Computed values

formula & space group & functional & remark & bulk modulus [GPa] \\
\hline
RhScSe & F4̄3m, No. 216 & DFT-LDA & - & 136 \\
GaIrLiTa & F4̄3m, No. 216 & PET-OMat-S (machine-learned potential) & - & 183 \\
GeMgPdSnSr & C222₁, No. 20 & HSE & - & 62 \\
Pb₅Si₃ & P4̄3m, No. 215 & GGA-PBEsol & - & 41 \\
GeNi₆Si₂ & P6̄, No. 174 & SevenNet-l3i5 (machine-learned potential) & doubtful: it relaxed to a cell whose proportions differ from the given one's by over 8% & 168 \\
GeKMg₃P₄Rb & P2, No. 3 & GGA-PBEsol & - & 26 \\
AsClMg₄Se₂ & I4/mmm, No. 139 & PBE0 & - & 54 \\
BaSiZn & P6̄m2, No. 187 & HSE & - & 46 \\
BiK₃Se₄ & Cmmm, No. 65 & GGA-PBEsol & - & 23 \\
As₄Br₃ISe₄ & Cm, No. 8 & MACE-MPA-0+D3(BJ) (machine-learned potential) & - & 23 \\
IrO₂Pd & R3̄m, No. 166 & PET-OMAD-S (machine-learned potential) & - & 204 \\
Si₆W₂Zr & C222, No. 21 & PET-MAD-S 1.6 (machine-learned potential) & - & 176 \\
Li5PS & P4/mmm & GGA-PBEsol & - & 43 \\
In₂O₆SnZn & R3, No. 146 & GGA-PBEsol & - & 159 \\
CsCuS & Cmcm & PET-OMat-S (machine-learned potential) & - & 16 \\
In₂Pd₉Sn & P3̄m1, No. 164 & HISS & - & 160 \\
Ag3BiS4 & I-42m & GGA-PBEsol & - & 63 \\
Ca₃Cl₃Sb & Pm3̄m, No. 221 & MACE-MPA-0 (machine-learned potential) & - & 33 \\
Cd₂Hg₃S₈Zn₃ & P3m1, No. 156 & GGA-PBEsol & - & 65 \\
RuSn & Pm-3m & r²SCAN & - & 192 \\
Al₆AsInP₆ & R3m, No. 160 & PET-MAD-S 1.6 (machine-learned potential) & - & 75 \\
Bi₂CuO₂Y₂Zn & P4̄m2, No. 115 & HSE & - & 69 \\
Cl₆SnZr & R3̄, No. 148 & DFT-LDA & - & 27 \\
ZrTiNbAu & P4mm & GGA-PBEsol & - & 146 \\